Ba2GdBiO6 (C2/m) by HSE -> calculated direct gap Eg^dir 3.66 eV, bandgap calculated with spin–orbit coupling (SOC) 3.60 eV